DFT results

We ran r2SCAN+U on magnesium iron oxide (MgFeO₂) (Pmma) and found that its largest atomic moment is 3.37 μB, its magnetisation is 0.00 T and its lead of parallel spins over the best other order is -80 meV per magnetic atom.

When thallium vanadium oxide (TlV₃O₆) (P2₁/m) is calculated with r2SCAN (remark: the magnetic order is undecided), the largest atomic moment is 1.04 μB, the magnetisation is 0.31 T and the lead of parallel spins over the best other order is 0.0 meV per magnetic atom.

When ZrNS (R-3m) is calculated with r2SCAN (remark: the magnetic order is undecided), the largest atomic moment is 0.17 μB, the magnetisation is 0.07 T, the size of the spin polarisation at Fermi level is 12 % and the lead of parallel spins over the best other order is 1.1 meV per magnetic atom.

We ran HSE06 on magnesium nickel vanadium oxide (Mg₇Ni₄V₃O₁₆) (P2/m) (remark: the magnetic order is undecided) and found that its largest atomic moment is 1.67 μB, its magnetisation is 0.12 T and its lead of parallel spins over the best other order is -69 meV per magnetic atom.

We ran r2SCAN+rVV10 on ruthenium zinc tin germanide (Ru₄Zn₂SnGe) (P4/mmm) (remark: the magnetic order is undecided) and found that its largest atomic moment is 0.24 μB, its magnetisation is 0.11 T, its size of the spin polarisation at Fermi level is 36 % and its lead of parallel spins over the best other order is 3 meV per magnetic atom.

When HfZr4Ti2TcSe16 (C2/m) is calculated with r2SCAN+rVV10 (remark: the magnetic order is undecided), the largest atomic moment is 2.04 μB, the magnetisation is 0.06 T and the lead of parallel spins over the best other order is -7 meV per magnetic atom.

When strontium lanthanum nitride (SrLaN₃) (Cmcm) is calculated with r2SCAN, the largest atomic moment is 0.26 μB, the magnetisation is 0.00 T and the lead of parallel spins over the best other order is -49 meV per magnetic atom.

When intermetallic FeRhPt₄ (P2/m) is calculated with r2SCAN, the largest atomic moment is 3.46 μB, the magnetisation is 0.00 T, the size of the spin polarisation at Fermi level is 0.00 % and the lead of parallel spins over the best other order is -40 meV per magnetic atom.

When Pd2AlO6 (P42/mnm) is calculated with r2SCAN, the largest atomic moment is 0.15 μB, the magnetisation is 0.13 T, the size of the spin polarisation at Fermi level is 64 % and the lead of parallel spins over the best other order is 8 meV per magnetic atom.

We ran HSE06 on lutetium neptunium oxide (LuNpO₄) (I4₁/amd) (remark: the magnetic order is undecided) and found that its largest atomic moment is 1.88 μB, its magnetisation is 0.00 T and its lead of parallel spins over the best other order is 0.0 meV per magnetic atom.

When calcium titanium oxide (Ca₂Ti₅O₉) (Pmm2) is calculated with r2SCAN+U, the largest atomic moment is 0.69 μB, the magnetisation is 0.00 T and the lead of parallel spins over the best other order is -104 meV per magnetic atom.

When Nb₂CrBC₂ (Cmcm) is calculated with r2SCAN, the largest atomic moment is 0.83 μB, the magnetisation is 0.00 T, the size of the spin polarisation at Fermi level is 0.00 % and the lead of parallel spins over the best other order is -29 meV per magnetic atom.

We ran r2SCAN on FePd (iron palladium) (C2/m) and found that its largest atomic moment is 3.30 μB, its size of the spin polarisation at Fermi level is 60 % and its lead of parallel spins over the best other order is 31 meV per magnetic atom. As measured, FePd (CuAu type, P4/mmm) has an ordered moment of 2.9 μB (for Fe, ordered state).

When strontium niobium oxide (SrNb₂O₄) (Pnma) is calculated with r2SCAN (remark: the magnetic order is undecided), the largest atomic moment is 0.20 μB, the magnetisation is 0.00 T, the size of the spin polarisation at Fermi level is 0.00 % and the lead of parallel spins over the best other order is -1 meV per magnetic atom.

When calcium copper oxide (CaCuO₂) (P4/mmm) is calculated with r2SCAN+U, the largest atomic moment is 0.55 μB and the magnetisation is 0.00 T. In experiments on it, the ordered moment is 0.51 μB (for Cu).

When CaNiFeO(PO₄)₂ (Pnma) is calculated with r2SCAN+U (remark: the magnetic order is undecided), the largest atomic moment is 3.38 μB, the magnetisation is 0.28 T and the lead of parallel spins over the best other order is -7 meV per magnetic atom.